First-principles data

At the r²SCAN+D4 level, IF3 (space group Pnma) shows a net magnetic moment of 0.00 μB per atom.